Computed values

Calculations on the etch step CH3Cl(g) → CH3 (on 3 Ru) + Cl (on 3 Ru) (CH3Cl breaking its C-Cl bond) on bare Ru(0001) (1.01 nm² cell) with transition-state theory on r2SCAN+rVV10 (remark: not checked against measurements) yield a log10(rate/s⁻¹) per free site, from the gas at 1 Torr and 250 °C of 3.9, a log10(rate/s⁻¹) per free site, from the gas at 1 Torr and 600 °C of 3.3, a log10 k (k in s⁻¹) at 25 °C, starting from the adsorbed state of 3.4, a log10 k (k in s⁻¹) at 250 °C, starting from the adsorbed state of 7.1 and a log10 k (k in s⁻¹) at 600 °C, starting from the adsorbed state of 9.1. Calculations on the reaction Ru(acac)2(CO)* → Ru(acac)2* + CO* on Ru/Si-terminated CsCl-type RuSi(110) (acac: acetylacetonate) with optB88-vdW//rev-vdW-DF2 (remark: this method puts whole depositions too far uphill) yield an energy of reaction with all species adsorbed separately of -0.16 eV. With r2SCAN, we obtain for an In atom (bonded to 6 O; 2.94 Å from the defect) at interstitial H (charge +1; as a hydroxyl; nearest metals Ga at 2.3 Å, In at 2.6 Å, Ga at 2.6 Å, Zn at 2.7 Å and Ga at 2.9 Å) in amorphous InGaZnO4 (remark: not checked against measurements; a learned potential made the glass; without the cell's charged background, about 0.2 eV higher per unit of positive charge; with the core hole its sign may differ) an initial-state In 1s binding energy relative to the average for indium in the defect-free film of 0.20 eV and an initial-state chemical shift of the In 1s XPS binding energy from the same atom's defect-free value of 0.15 eV. Calculations on the Pd interstitial in alpha-quartz silicon(IV) oxide (P3_221) (Δμi = 0 for all elements, relative to the elemental phases) with rev-vdW-DF2 with HSE06 band edges (remark: a lower state may be missing; not checked against measurements) yield a defect formation enthalpy with the Fermi energy at midgap of 3.70 eV and a favored charge state for the Fermi level at the gap center of 1 e. With LAK + Landauer transport, we obtain for Cl in the asymmetric 52.2° Σ75 (3 -4 0)/(2 -11 10) boundary of a bcc W bicrystal (minimum-energy arrangement found, solute density 2.66 atoms nm⁻²) (remark: the same calculation in r2SCAN missed its lab check on pure metals' clean boundaries; the solute changed the boundary's structure; may not be converged) an excess specific resistance relative to the clean boundary of -0.021 fΩ m², a specific resistance (resistance × area) of 1.98 fΩ m², a R̄ (incident from (3 -4 0) grain) of 58.6 %, a R̄ (incident from (2 -11 10) grain) of 58.3 % and an area-normalised Landauer conductance, G/A of 0.2945 ×10¹⁵ S/m². With r2SCAN+rVV10, we obtain for disilazane adsorbed on bare Cu(111) (undissociated, 1.14 molecules/nm²) (remark: this method missed its lab check) an adsorption energy (negative if bound) of -1.24 eV. Calculations on SrTiO3 with the perovskite structure ((110) film clamped to the lattice of SrIrO3, space group Cc, pseudocubic axes a ≤ b, single domain at 0 K and fixed strain) with PBEsol (remark: the same calculation in r2SCAN+rVV10 missed its lab check; seems to include a switch that may be irreversible; the cell is polar, so this may be a frozen ferroelectric's response; omits the quantum motion that keeps real SrTiO3 non-polar) yield a cross-plane relative permittivity εr from the D–E chord between ±1 MV/cm of 289, an out-of-plane induced polarization at 1 MV/cm (stiffer sense) of 10.51 μC cm⁻² and an energy stored per unit volume at a through-thickness field of 1 MV/cm of the stiffer polarity of 4.40 J/cm³. Calculations on the reaction SiF* + H* → HF* + Si* on Mo(110) with rev-vdW-DF2 (remark: this method missed its lab check) yield an energy barrier measured from the isolated adsorbed reactants of 2.54 eV. With r2SCAN, we obtain for t-phase ZrO2 (space group P42/nmc) with 6.25 cation% Si and 6.25 cation% Ce (zero stress, one Zr28Si2Ce2O64 special quasirandom structure (SQS)) (remark: not checked against measurements; the tetragonal cell is distorted, and is tetragonal only on average; the cell is held, and may deform if free) an ε∞ (mean) of 5.06. With PBEsol, we obtain for the band of the torsion of OH bonded to Ge (the higher in wavenumber of 2 such; one mode per cell) at the reacting site after the step O-H* + SiMe3(NMe2) → O-SiMe3* + HNMe2 on Ge(100)-(2×1) with 0.5 ML OH and 0.5 ML H (one of each on every dimer, OH all on one side of the row) (cell area 1.3 nm²) (remark: the product may have lower forms) a wave number (harmonic) of 532 cm^-1. With ωB97M-V//ωB97X-D3(BJ), we obtain for the gas-phase dissociation AlMe(NiPr2)⁺ → AlMe⁺ + NiPr2 (remark: not checked against measurements) an energy change on dissociation at 0 K of 4.56 eV. Calculations on MoSi2 (I4/mmm) (C11b structure, in biaxial tension in (100), equal strains in the plane, free along its normal) with r2SCAN (remark: not checked against measurements; in r2SCAN an instability sets in before the peak) yield a biaxial σ_ideal (true stress, first peak) of 31.8 GPa, a nominal equibiaxial strain at the stress maximum of 12 % and an ideal strength normalized by the biaxial modulus of 0.061. With rev-vdW-DF2, we obtain for one P-for-Al substitution 2.3 Å deep in θ-CuAl2(001) with Al termination a signed vertical distance of P above the clean slab's top atoms of -2.17 Å, a shift of P from its lattice site of 0.13 Å, a nearest P–Al separation of 2.54 Å, a nearest P–Cu separation of 2.55 Å, a net charge on phosphorus (Bader partitioning) of -1.09 e and a max. host atom displacement of 0.20 Å. With r2SCAN+rVV10, we obtain for rutile TiO2 with 1 In for Ti and 1 Sb for Ti in 8 formula units (lowest arrangement found, stress-free, space group Cm, the ideal rutile cell's axes a ≤ b) (remark: not checked against measurements; undoped rutile TiO2 comes out much too soft; includes local shifts around the defects) a mean Ti polar displacement along the a axis of 0.042 Å, a mean Ti polar displacement ⟨ub⟩ of 0.042 Å and an average c-axis polar displacement of titanium atoms of 0.054 Å. With RPBE//rev-vdW-DF2, we obtain for Si-terminated PtSi(011) slab (axes b < a < c) carrying adsorbed PF3 (remark: the same calculation in rev-vdW-DF2 missed its lab check) an adsorption energy E_ads (negative = bound) of 0.21 eV and a ΔEf (vs. HF(g), PH3(g), H2(g)) of -0.80 eV. With LAK on r2SCAN geometries, we obtain for an O atom (bonded to 1 In and 2 Ga at 1.86 to 2.20 Å) in amorphous multicomponent oxide with In, Ga and Zn cations in a mole ratio of 1:1:2 (defect-free, melt-quenched sample 2) (remark: such values missed their lab check; a learned potential made the glass) a C_Q(¹⁷O) of 3.82 MHz. With r2SCAN+rVV10, we obtain for a free-standing (011) film of 8 cation layers cut from polar orthorhombic (Pca21) ZrO2 (polar axis c, with 1 × (3 O replaced by 2 N) on each face per 38 Å² cell) (remark: not checked against measurements; it may have no barrier to the lower form; only metastable) an average Bader charge on the cations of cation plane 7, counting from the surface with positive polarization charge of 2.57 e and an average Bader charge on the cations of cation plane 8, counting from the surface with positive polarization charge of 2.53 e. With HSE06 on r2SCAN geometries, we obtain for an In atom (bonded to 5 O at 2.06 to 2.41 Å) in amorphous ternary oxide containing indium and gallium in a mole ratio of 1 to 5 (defect-free, melt-quenched sample 1) (remark: such values missed their lab check, which had only other elements; a learned potential made the glass; the sign means little, as η is near 1) an indium-115 quadrupolar coupling C_Q of -137 MHz. With optB86b-vdW, we obtain for an antiparallel bilayer of Bi2Se3 on InSe sliding from AbbA BaCbA to AbbA CbAcB stacking (registry given bottom first, anions in caps, strained to a shared lattice constant a) (remark: not checked against measurements; sensitive to the choice of valence shells) an interlayer binding energy (in AbbA CbAcB stacking) of 20.61 meV/Å², a sliding barrier (out of AbbA CbAcB stacking) of 31.28 meV per unit cell, a sliding barrier per area (out of AbbA CbAcB stacking) of 2.167 meV/Å², a sliding barrier (out of AbbA BaCbA stacking) of 14.16 meV per unit cell and a peak interlayer shear stress (out of AbbA CbAcB stacking) of 445 MPa. Calculations on a Cl atom (bonded to W) of intact adsorbed WCl5 on bare RuAl(110) (coverage 1.00 per nm²) with r2SCAN+rVV10 (remark: at best metastable, as a reacted form is lower) yield an interatomic distance between bonded Cl and W atoms of 2.36 Å and a z − z(top heavy atom of the adsorbate-free surface) of 4.6 Å. Calculations on a substitutional Si impurity at the N site in wurtzite gallium mononitride (P6_3mc) (net magnetization 2 μB (q = +1), 1 μB (q = 0)) with HSE06 (remark: one charge is never the lowest (negative U); the same atoms are lower as another defect; from an extrapolated curve; such barriers missed their lab check, and real ones can be far lower) yield a ΔEb for electron capture, q = +1 (classical, from potential energy curves along the configuration coordinate) of 0.91 eV and a classical barrier to hole trapping by the defect in charge state 0, from configuration-coordinate curves of 0.28 eV. With ωB97M-V/C-PCM//B3LYP-D4, we obtain for the aqueous reaction HF + Si(OH)3(C(SiH3)3) → SiF(OH)3 + SiH3(CH(SiH3)2) (undissociated molecules at 1 mol/L in pure water, no explicit solvent) (remark: checked against only a few measurements) a ΔG of reaction (25 °C) of -121.2 kJ mol⁻¹. Calculations on rutile TiO2 with 1 Ti replaced by In and 1 interstitial hydrogen in a supercell of 8 formula units (minimum-energy configuration among those tried, relaxed to σ = 0, SG P1, ideal rutile axes a ≤ b, one domain, 0 K, constant strain) with LDA (remark: the same calculation in r2SCAN+rVV10 missed its lab check; undoped rutile TiO2 comes out much too soft) yield an average static permittivity ⟨εs⟩ of 80.1, a static κ along the a axis of 80.9, a b-axis static dielectric constant of 82.2 and a c-axis static dielectric constant of 77.3. Calculations on the ligand transfer F* + BCl3 → Cl* + BFCl2, which hands Cl to a top Al atom (originally bonded to 3 O and 3 F) on fluorine-passivated α-Al2O3(0001) with 15.3 fluorine atoms per nm² (1.37 nm² surface cell) with RPBE//r2SCAN+rVV10 (remark: not checked against measurements; a surface atom is also pulled from its site; the product has a lower form) yield a reaction energy from the separated reactants to the separated products of 1.42 eV and an energy change on desorption of the gaseous product of -0.27 eV. With r2SCAN, we obtain for Au on Si's site at the 90° Shockley partial in Si (Fd-3m) (Burgers vector 1/6⟨112⟩, line along ⟨110⟩, glide plane (111), core structure: glide set, with the double-period reconstruction, one defect per 15.4 Å of line) a d_min(Au–X) in bulk, X = any neighboring atom, charge state 0 of 2.42 Å, a Löwdin charge of Au in the bulk, charge state 0 of 0.69 e, a Hirshfeld μ(Au), bulk site, charge state 0 of 0.56 μ_B and a V_rel in bulk (charge state 0) of 3.2 Å³. Calculations on the second transition state in the aqueous cleavage of the Si-O bond of Si(OH)3-OHf(OH)3 (a cluster model of a silicate of Hf) by H3PO4 (3 further explicit waters, etchant at 1 mol/L, associative path; at this point: Si-O breaks) with B3LYP-D4/C-PCM yield a distance between the central Si and the leaving O of 2.263 Å and a magnitude of the imaginary wavenumber of 131 cm^-1. Calculations on an isolated [110] nanowire with a diameter of 1.21 nm, made of IrAl (Pm-3m) (modeled as a periodic Al18Ir18 cell of 36 atoms) with RPBE on rescaled r2SCAN geometries (remark: not checked against measurements) yield an excess energy with respect to bulk at 0 K of 0.663 eV per atom and an excess energy normalized by the nominal surface area at 0 K of 2.33 J m-2. Calculations on a vanadium vacancy in vanadium disilicide (VSi2) (P6_222) with PBEsol + dilute-defect thermodynamics (remark: the same calculation in r2SCAN missed its lab check on diffusion in compounds) yield an effective formation energy at 300 °C in the stoichiometric crystal of 2.10 eV, an E_f^eff (300 °C, 0.2 at.% excess Si) of -0.01 eV and an E_f^eff (300 °C, 0.2 at.% excess V) of 3.49 eV. Calculations on the aqueous reaction H2O2 + GeH(OH)(SiH3)2 → H2O + Ge(OH)2(SiH3)2 (undissociated molecules at 1 mol/L in pure water, no explicit solvent) with ωB97M-V/C-PCM//B3LYP-D4 (remark: checked against only a few measurements) yield a ΔG of reaction (25 °C) of -368.2 kJ mol⁻¹. Calculations on polar orthorhombic (Pca21) Hf0.75Zr0.25O2 with uncompensated vacancies on 4.69% of the O sites (stress-free, one quasi-random Hf24Zr8O61 cell, lowest unconstrained path found for polarization reversal in 32 formula units) with HSE06 on r2SCAN+rVV10 geometries (remark: not checked against measurements; the saddle is unconfirmed; a path that begins at a vacancy wasn't tried) yield a polarisation switching barrier of 71.7 meV per formula unit. With transition-state theory on optB88-vdW//r2SCAN+rVV10, we obtain for Mo(C6H6)2 adsorbed on bare Pt(111) (1.07 nm² cell) (remark: not checked against measurements; crowded by its periodic images; its electronic state is in doubt; the adsorbed molecule has a nearly broken bond) a kB T² d ln k_des/dT for molecular desorption at 250 °C of 2.85 eV, a log10 of the rate coefficient for molecular desorption in s⁻¹ at 150 °C of -14.5, a log10 of the rate coefficient for molecular desorption in s⁻¹ at 250 °C of -8.0, a log10 of the rate coefficient for molecular desorption in s⁻¹ at 350 °C of -3.6 and a log10 of the rate coefficient for molecular desorption in s⁻¹ at 450 °C of -0.5. With DD-PBE0 on HSE06 geometries, we obtain for a substitutional C impurity at the O site in hafnium(IV) oxide (HfO2) (Pca2_1) (charge +1, spin 1/2, on the O site with 4 Hf at a mean 2.18 Å, about C1 symmetry, nucleus: O with 1 C at 1.44 Å and 4 Hf at 2.13 to 2.74 Å, 1.44 Å from the atom with the most spin) (remark: the electron may be partly the host's own) an isotropic part of the ¹⁷O hyperfine tensor of -10.9 MHz, an axial component of the ¹⁷O hyperfine tensor, (A∥ − A_iso)/2 of -18.2 MHz, a ¹⁷O CQ of -7.93 MHz and a spin density integrated over the atom's Voronoi cell of 0.102 electrons.